DFT results

crystal; space group; functional; average volume per atom [Å3/atom]
Zn3CdGa2N2O4; P1; r2SCAN meta-GGA; 12.4